Calculated properties

We ran r²SCAN on La2AgAuSn2 (space group P3m1) and found that its colour CIELAB (L*) is 78, its colour CIELAB (a*) is 6, its colour CIELAB (b*) is 1 and its colour CIELAB (C*) is 6.
When Nb2GeC MAX phase (space group P6_3/mmc) is calculated with r²SCAN, the mean interband ε2 from 800 to 2500 nm is 34.